Relaxed structures from a DFT study of these cases:
- tricarbonyl(1,3-cyclohexadiene)ruthenium adsorbed on a full inhibitor layer of 3-hexyne (bound by hexyne → C6H9* + ½ H2; 2.8 per nm²) on bare TiN(100)
- the reaction Ru(chd)(CO)3 → Ru(chd)(CO)2* + CO* (Ru(chd)(CO)3 = tricarbonyl(1,3-cyclohexadiene)ruthenium) at a full inhibitor layer of 3-hexyne (bound by hexyne → C6H9* + ½ H2; 2.8 per nm²) on bare TiN(100)
- tricarbonyl(1,3-cyclohexadiene)ruthenium adsorbed on a full inhibitor layer of 3-hexyne (bound by hexyne → C6H9* + ½ H2; 2.8 per nm²), less one molecule per cell, on bare TiN(100)
- the reaction Ru(chd)(CO)3 → Ru(chd)(CO)2* + CO* (Ru(chd)(CO)3 = tricarbonyl(1,3-cyclohexadiene)ruthenium) at a full inhibitor layer of 3-hexyne (bound by hexyne → C6H9* + ½ H2; 2.8 per nm²), less one molecule per cell, on bare TiN(100)

They can include metastable forms and reference structures, such as a clean host or a free molecule. Learned potentials proposed many of the starting structures, and made any amorphous part.

A slab (C33H44N80O3RuTi80), relaxed in r2SCAN+rVV10 with the first 80 atoms held:
241
Lattice="13.3585 0 0 0 13.3585 0 0 0 27.5" pbc="T T F"
N 0 0 6
N 6.679 0 6
Ti 4.676 0.668 6
Ti 11.355 0.668 6
N 2.672 1.336 6
N 9.351 1.336 6
Ti 0.668 2.004 6
Ti 7.347 2.004 6
N 5.343 2.672 6
N 12.023 2.672 6
Ti 3.34 3.34 6
Ti 10.019 3.34 6
N 1.336 4.008 6
N 8.015 4.008 6
Ti 6.011 4.676 6
Ti 12.691 4.676 6
N 4.008 5.343 6
N 10.687 5.343 6
Ti 2.004 6.011 6
Ti 8.683 6.011 6
N 0 6.679 6
N 6.679 6.679 6
Ti 4.676 7.347 6
Ti 11.355 7.347 6
N 2.672 8.015 6
N 9.351 8.015 6
Ti 0.668 8.683 6
Ti 7.347 8.683 6
N 5.343 9.351 6
N 12.023 9.351 6
Ti 3.34 10.019 6
Ti 10.019 10.019 6
N 1.336 10.687 6
N 8.015 10.687 6
Ti 6.011 11.355 6
Ti 12.691 11.355 6
N 4.008 12.023 6
N 10.687 12.023 6
Ti 2.004 12.691 6
Ti 8.683 12.691 6
Ti 0 0 8.112
Ti 6.679 0 8.112
N 4.676 0.668 8.112
N 11.355 0.668 8.112
Ti 2.672 1.336 8.112
Ti 9.351 1.336 8.112
N 0.668 2.004 8.112
N 7.347 2.004 8.112
Ti 5.343 2.672 8.112
Ti 12.023 2.672 8.112
N 3.34 3.34 8.112
N 10.019 3.34 8.112
Ti 1.336 4.008 8.112
Ti 8.015 4.008 8.112
N 6.011 4.676 8.112
N 12.691 4.676 8.112
Ti 4.008 5.343 8.112
Ti 10.687 5.343 8.112
N 2.004 6.011 8.112
N 8.683 6.011 8.112
Ti 0 6.679 8.112
Ti 6.679 6.679 8.112
N 4.676 7.347 8.112
N 11.355 7.347 8.112
Ti 2.672 8.015 8.112
Ti 9.351 8.015 8.112
N 0.668 8.683 8.112
N 7.347 8.683 8.112
Ti 5.343 9.351 8.112
Ti 12.023 9.351 8.112
N 3.34 10.019 8.112
N 10.019 10.019 8.112
Ti 1.336 10.687 8.112
Ti 8.015 10.687 8.112
N 6.011 11.355 8.112
N 12.691 11.355 8.112
Ti 4.008 12.023 8.112
Ti 10.687 12.023 8.112
N 2.004 12.691 8.112
N 8.683 12.691 8.112
N 6.68 0 10.245
N 13.35 0.005 10.237
Ti 4.701 0.656 10.219
Ti 11.334 0.695 10.242
N 2.673 1.338 10.236
Ti 0.645 2.012 10.221
Ti 7.369 1.987 10.227
N 5.352 2.674 10.237
Ti 10.047 3.338 10.247
Ti 3.347 3.355 10.216
N 1.334 4.011 10.238
N 8.019 4.008 10.247
Ti 5.993 4.703 10.219
Ti 12.666 4.667 10.217
N 4.005 5.347 10.242
Ti 2.027 6.009 10.233
N 0.007 6.679 10.238
Ti 4.693 7.342 10.24
Ti 11.35 7.33 10.23
N 2.675 8.017 10.248
N 9.342 8.014 10.25
Ti 0.666 8.697 10.221
Ti 7.317 8.677 10.24
N 12.012 9.35 10.237
N 5.342 9.354 10.247
Ti 3.364 10.011 10.232
Ti 9.995 10.02 10.239
N 1.344 10.687 10.233
Ti 6.037 11.355 10.238
Ti 12.691 11.357 10.217
N 4.014 12.021 10.241
N 10.679 12.028 10.245
Ti 2.001 12.686 10.216
Ti 8.66 12.695 10.236
N 9.352 1.336 10.258
N 12.024 2.67 10.251
N 10.682 5.343 10.26
Ti 8.686 6.015 10.251
N 6.685 6.677 10.259
N 8.015 10.68 10.259
Ti 0.003 0.001 12.223
Ti 2.672 1.336 12.216
Ti 5.345 2.669 12.223
Ti 1.337 4.012 12.227
Ti 8.024 4.022 12.235
Ti 0.003 6.694 12.23
Ti 2.673 8.016 12.242
Ti 9.349 8.004 12.248
Ti 12.025 9.357 12.225
Ti 1.335 10.692 12.234
Ti 4.007 12.027 12.231
Ti 10.684 12.026 12.235
N 0.69 1.997 12.347
N 7.342 2.034 12.311
N 6.021 4.647 12.3
N 12.72 4.698 12.285
N 4.661 7.366 12.339
N 7.352 8.657 12.323
N 6.004 11.383 12.321
N 8.688 12.669 12.329
Ti 6.675 0.013 12.39
N 4.66 0.674 12.35
N 11.364 0.66 12.375
Ti 9.331 1.332 12.372
Ti 12.04 2.665 12.395
N 3.335 3.322 12.354
N 10.004 3.334 12.367
Ti 3.993 5.327 12.375
Ti 10.718 5.317 12.378
N 1.993 6.018 12.373
N 8.687 6.005 12.383
Ti 6.635 6.659 12.392
N 11.359 7.357 12.362
N 0.665 8.689 12.389
Ti 5.336 9.366 12.402
N 3.326 10.028 12.373
N 10.029 10.015 12.369
Ti 7.999 10.676 12.367
N 12.688 11.359 12.36
N 2.004 12.696 12.382
C 6.665 0.234 14.645
C 12.337 2.871 14.64
C 4.004 5.239 14.646
C 5.44 9.541 14.636
C 7.837 0.675 14.843
C 9.149 1.035 14.829
C 11.713 3.956 14.838
C 11.133 5.189 14.84
C 5.123 5.79 14.817
C 6.388 6.317 14.78
H 12.979 6.337 14.795
H 8.769 8.334 14.79
C 6.619 9.974 14.834
H 1.382 10.345 14.813
C 7.927 10.332 14.84
H 0.746 11.99 14.766
H 9.967 12.393 14.843
H 4.381 1.742 14.913
H 7.553 4.479 14.878
H 11.179 0.319 14.986
H 9.397 2.081 15.021
H 11.515 7.321 14.987
H 6.454 7.383 15.007
H 9.973 9.628 14.977
H 11.973 11.148 14.973
H 4.803 12.611 14.994
H 2.651 3.685 15.058
H 12.615 9.513 15.059
H 8.142 11.374 15.079
H 13.048 0.928 15.205
H 10.104 5.22 15.187
H 1.962 5.288 15.164
H 8.464 5.971 15.164
H 3.96 8.151 15.215
C 10.178 0.016 15.287
H 0.841 2.218 15.345
C 7.514 5.475 15.344
C 11.985 6.375 15.261
C 8.968 9.309 15.259
C 2.855 4.704 15.416
H 3.504 9.818 15.438
C 0.748 11.063 15.355
C 13.143 1.976 15.521
C 12.685 10.511 15.509
C 5.473 13.317 15.503
C 4.343 9.121 15.555
C 4.706 1.24 15.83
H 12.168 6.386 16.342
O 1.483 7.605 16.303
H 8.957 9.127 16.34
H 3.816 1.027 16.43
H 5.338 1.939 16.382
H 7.416 5.303 16.423
H 5.78 12.823 16.432
H 10.175 13.227 16.374
C 1.38 11.344 16.702
H 2.438 11.591 16.68
C 3.061 4.69 16.927
C 12.817 2.11 17.004
C 4.757 9.022 17.019
C 12.288 10.425 16.965
H 5.603 8.34 17.126
C 1.192 8.393 17.084
H 11.784 1.816 17.199
H 3.914 4.062 17.192
H 11.343 9.927 17.158
H 12.932 3.148 17.322
H 3.258 5.698 17.295
H 2.176 4.303 17.438
H 5.061 9.997 17.407
H 0.116 1.488 17.613
H 3.941 8.647 17.638
C 0.594 11.989 17.713
C 12.631 11.501 17.85
Ru 0.685 9.853 18.195
H 1.001 12.716 18.405
H 11.984 11.844 18.648
C 2.218 9.981 19.343
C 13.017 8.936 19.527
O 3.139 10.082 20.015
O 12.373 8.384 20.297
